Computed values

formula; symmetry; method; result
AlCrW2; Immm; r²SCAN; "absolute value of the spin moment μS at the W site (SOC included) 0.34 Bohr magnetons; absolute value of the spin moment μS at the Cr site (SOC included) 1.86 Bohr magnetons"
Ir2RuMn; I4/mmm; r²SCAN; "absolute value of the spin moment μS at the Mn site (SOC included) 3.48 Bohr magnetons; absolute value of the spin moment μS at the Ru site (SOC included) 0.50 Bohr magnetons"